Calculated properties

Nb4Pd3P8 in P-4m2, at a pressure of 12 GPa | SevenNet-0 (machine-learned potential) | volume per atom 14.6 A^3/atom
CuHV2O6 in R3 | mBJ | calculated direct gap Eg,dir 0.446 eV